r2SCAN predicts that an O atom (neighbours Ga at 1.85 Å (which has 4 O), Zn at 1.91 Å (3 O), Ga at 1.92 Å (3 O); 3.11 Å from the defect) at an O vacancy holding two H (charge +1; as H2; the missing O was bonded to 1 Ga and 2 Zn; nearest metals Ga at 1.8 Å, Zn at 2.6 Å, Zn at 2.8 Å, In at 3.1 Å and Ga at 3.7 Å) in reduced-density amorphous InGaZnO₄ (ρ = 4.75 g cm⁻³) (remark: a learned potential made the glass; the structure isn't a minimum in HSE06; this form is never the stable one in HSE06) has an integrated s spin density within the atom's PAW sphere of 0.011 electrons and a p-electron spin moment of the atom within its PAW sphere of 0.065 electrons.